Calculated properties

crystal & system & method & remark & transition level above valence band of amorphous InGaZnO4 (+2/0) [eV] & transition level below conduction band of amorphous InGaZnO4 (+2/0) [eV] & transition level above valence band of amorphous Al2O3 (+2/0) [eV] & transition level below conduction band of amorphous Al2O3 (+2/0) [eV] \\
\hline
an O vacancy near the interface of amorphous Al2O3 on amorphous InGaZnO4 & 2.5 Å into the amorphous InGaZnO4 from interface 2, at a site bonded to 1 Ga + 2 In + 1 Zn & HSE06 & one site in one model; the glass itself may hold the carrier; a nearby site is lower; a lower state of another sort isn't counted; not converged with the cell's size; a lower structure may be missing; this method missed its lab check & 2.23 & 0.39 & 2.13 & 3.31 \\